Simulation summary

HSE06-D3(BJ)//r²SCAN+rVV10 with a CCSD(T) cluster correction predicts that the etch step (*O)3SiCl + HCl(g) + H2O(g) → (*O)2SiCl2 + *OH + H2O(g) (HCl breaking the Si-O back bond, with H2O as the proton's relay) on a-SiO<sub>2</sub> (4.1 OH/nm²) (Si center with bond distances of 1.60, 1.62 and 1.64 Å to O and 2.04 Å to Cl before reaction, 1.64 Å bond cleaved, 1.45 nm² simulation cell) (remark: r2SCAN+rVV10 missed its lab check on barriers; one patch of a glass that a learned potential made; one site of one small amorphous model; the reference surface relaxed to a lower form; the surface is metastable, as it has a lower form) has an activation barrier (from the adsorbed state) of 1.30 eV, a transition-state energy (relative to the separated reactants) of 0.42 eV and a reverse barrier (from the adsorbed products) of 1.93 eV. optB88-vdW//r²SCAN+rVV10 predicts that the reaction MoO2Cl2 → MoOCl2(H)* + O* (in which the surface's Si-Si bond parts, with what it took from the surface in brackets) on Si(100)-2×1 fully covered by H–Si–Si–OH dimers with the same orientation along the row (1.18 nm² surface unit cell) (remark: r2SCAN+rVV10 missed its lab check on barriers) has an activation barrier (from the adsorbed state) of 1.24 eV and a transition-state energy (relative to the separated reactants) of 0.27 eV.